- tetragonal PbCd2S3 (space group I4/mmm, no. 139): HSE06 hybrid DFT theoretical energy gap 0.37 eV
- Hf5Fe (space group C2/m), +0.5% uniaxial strain along [001]: OFR2 theoretical energy gap 0.00 eV
- YMnCuAs2 (space group I-4m2): HSE06 hybrid DFT (remark: not the ground state) theoretical energy gap 0.00 eV
- monoclinic PbIBr2 (space group C2/m, no. 12): PBEsol+D3(BJ) theoretical energy gap 0.87 eV
- tetragonal InPt6Co (space group P4/mmm, no. 123): DFT (PBEsol) (remark: not the ground state) theoretical energy gap 0.00 eV
- K2In2IBr5 (space group P1): HSE06 hybrid DFT theoretical energy gap 2.09 eV
- rhombohedral AlGaIn5N7 (space group R3m, no. 160): r2SCAN meta-GGA theoretical energy gap 1.06 eV
- orthorhombic CuAlBaS3 (space group Cmcm, no. 63): DFT-LDA theoretical energy gap 0.78 eV
- tetragonal Ni2MnMo (space group I4/mmm, no. 139): PBEsol+DMFT theoretical energy gap 0.00 eV
- monoclinic Ga3Au3Se4Te2 (space group Cm, no. 8), on the lattice of In3Ga3Se4Te2: rVV10 theoretical energy gap 0.00 eV
- cubic PbCuAgY (space group F-43m, no. 216): HSE06 hybrid DFT theoretical energy gap 0.00 eV
- monoclinic PbK2Ge2Te4 (space group C2/m, no. 12): HSE06 hybrid DFT theoretical energy gap 1.07 eV
- NiRh3Co4 (space group P4mm), -0.75% uniaxial strain along [110]: GAM theoretical energy gap 0.00 eV
- Cu3AgZn2Si2Te8 (space group C2): ωB97X theoretical energy gap 5.13 eV
- LuS2 (space group P21/c), on the lattice of GdS2: BEEF-vdW theoretical energy gap 0.70 eV
- CTe2 (space group P42/mnm), at 0.5 GPa: B3PW91 theoretical energy gap 1.80 eV
- trigonal CoTeBr (space group P3m1, no. 156): DD-RSH-CAM theoretical energy gap 1.83 eV
- monoclinic BiAs3Te6 (space group P2_1/m, no. 11): optPBE-vdW theoretical energy gap 0.34 eV
- BeCd2Se2Te (space group P3m1), on the lattice of BeZn2Se2Te: r2SCAN meta-GGA theoretical energy gap 1.93 eV
- Pb2ZrHfO6 (space group P4mm): HSEsol theoretical energy gap 3.13 eV
- monoclinic C18H10Cl2N2 (space group P2_1/c, no. 14): HSE06+D3 theoretical energy gap 2.92 eV
- ilmenite-type TiMgO3, -4.5% uniaxial strain along [0001]: HSE06 hybrid DFT theoretical energy gap 5.21 eV [lab value: unstrained TiMgO3 (R-3): band gap = 3.7 eV (298 K)]
- monoclinic Mg2Sn4S3Se3 (space group C2/m, no. 12), at 6 GPa: SG4 theoretical energy gap 0.00 eV
- H-type La2Si2O7 (space group P-1), -0.8% uniaxial strain along [010]: HSE06 hybrid DFT theoretical energy gap 6.89 eV
- Zn5STe4 (space group I-4): evGW0@r2SCAN theoretical energy gap 2.58 eV
- monoclinic MnVSe5 (space group P2_1/m, no. 11): PBEsol+DMFT theoretical energy gap 0.00 eV
- B2 IrAl (space group Pm-3m), +0.75% biaxial strain in the (111) plane: HSE06 hybrid DFT theoretical energy gap 0.00 eV
- monoclinic CuSb (space group P2_1/m, no. 11), at 4 GPa: optB88-vdW theoretical energy gap 0.00 eV
- trigonal V2Ta2NiCo6 (space group P3m1, no. 156), -4.5% biaxial strain in the (0001) plane, other dimensions held: HSEsol theoretical energy gap 0.00 eV
- C18H12F4 (space group P-1), -2% uniaxial strain along [010]: HSE06+D3 theoretical energy gap 2.34 eV
- trigonal Co3Fe2 (space group P3m1, no. 156), -2% uniaxial strain along [0001]: PBEsol+DMFT theoretical energy gap 0.00 eV
- orthorhombic PdZn2PtLa4 (space group Pmm2, no. 25): HSE06 hybrid DFT theoretical energy gap 0.00 eV